Simulation summary

β-Si$_3$N$_4$(0001) surface terminated with 6.0 NH$_2$ and 6.0 NH per nm², band of the antisymmetric N-H stretch of weakly hydrogen-bonded NH2 bonded to Si (3 modes per cell) at the reacting site before the step N-H* + HfCp(NMe2)3 → N-Hf(C5H5)(NMe2)2* + HNMe2, 1.5 nm² cell
functional: r²SCAN+rVV10
remark: such values missed their lab check in r2SCAN+rVV10; rough for a hydrogen-bonded group
ν$_{anh}$ (Morse estimate): 3441 1/cm

NH$_2$/NH$_3$-terminated AlN(0001) (3:1 ratio, all surface Al atoms capped), band of the symmetric N-H stretch of weakly hydrogen-bonded NH2 bonded to Al (6 modes per cell), 1.0 nm² cell
functional: r²SCAN+rVV10
remark: the slab has an unscreened polarization field; rough for a hydrogen-bonded group
ν$_{anh}$ (Morse estimate): 3319 1/cm

low-cristobalite SiO$_2$(101) (single-silanol coverage: 4.9 nm⁻²), band of the O-H stretch of weakly hydrogen-bonded OH bonded to Si (2 modes per cell) at the reacting site after the step O-H* + Si(nPr)(OMe)3 → O-Si(nPr)(OMe)2* + MeOH, 1.6 nm² cell
functional: r²SCAN+rVV10
remark: such values missed their lab check in r2SCAN+rVV10; the product may have lower forms; rough for a hydrogen-bonded group
ν$_{anh}$ (Morse estimate): 3531 1/cm